Calculated properties

PET-OMAD-S (machine-learned potential) predicts that substitutional chlorine on the sulfur site (site 4 of 4) in ordered In1.5Ga0.5S2Te (Cm, No. 8) (1-in-12 replacement) has a substitutional energy of -0.24 eV.
HISS gives YSc2Pd4In (R-3m, No. 166) a DOS near EF (about ±0.4 eV) of 0.438 states/eV per atom.
BEEF-vdW predicts that a TiMnRhCo(110) slab (F-43m, No. 216) (4.2 Å slab) has a workfunction of 4.51 eV.
HSE06 hybrid DFT gives a neutral gallium vacancy defect in In4Ga2P3Sb3 (C2, No. 5) (pure-element reservoirs, 24-atom supercell) (remark: doubtful: it includes the strain energy of another functional's geometry) an E_f of 2.89 eV.